Computed values

compound & space group & case & method & remark & isotropic HFCC of ²⁹Si [MHz] & silicon-29 dipolar hyperfine coupling constant (A∥ − A_iso)/2 [MHz] \\
\hline
diamond cubic Si & Fd-3m & vacancy of Si next to interstitial F, charge -1, spin 1, about C3v symmetry, nucleus: Si with 4 Si at 2.36 to 2.37 Å, 2.36 Å from the atom with the most spin, mean of 6 alike & HSE06 & rough, as it's sensitive to the k-mesh; the isotropic part lacks core polarization & -5.23 & -1.67 \\